DFT results

We ran DFT-HSE06 on an N vacancy with added S near the interface of Si3N4 on the polar faces of GaN (1.4 Å into the GaN from interface 1, the Ga face, (0001), of GaN against Si3N4) (remark: one site in one model; one charge is only metastable; this method missed its lab check) and found that its defect transition level (+1/-1) above EV of GaN is 3.91 eV. We ran TASK on V_N near the interface of coherently strained Al0.5Ga0.5N on GaN(0001) (3.6 Å into the GaN from interface 2, the N face, (000-1), of GaN against Al0.5Ga0.5N, at a site bonded to 4 Ga) (remark: one site in one model; the same calculation in HSE06 missed its lab check) and found that its defect transition level (+1/0) above EV of GaN is 2.68 eV and its defect transition level (0/-1) above EV of GaN is 2.73 eV. We ran TASK on a near-interface Ga vacancy, HfO2 on (0001) GaN (3.5 Å into the GaN from interface 1, the Ga face, (0001), of GaN against HfO2, at a site bonded to 4 N) (remark: one site in one model; a metastable level in HSE06; the same calculation in HSE06 missed its lab check) and found that its defect transition level (-1/-2) above EV of GaN is 0.97 eV. We ran DFT-HSE06 on missing N atom near the interface of an Al2SiO5 film on GaN(0001) (1.5 Å into the GaN from interface 1, the Ga face, (0001), of GaN against Al2SiO5) (remark: one site in one model; the defect moves or rebonds away from this site; includes a wider rearrangement of the stack; this method missed its lab check) and found that its defect transition level (+3/+1) above EV of GaN is 2.38 eV.